Computed values

With DFT (r2SCAN), we obtain for Pt2YLiGe2 (#164) a states at Fermi level with spin-orbit coupling of 0.46 per eV per atom.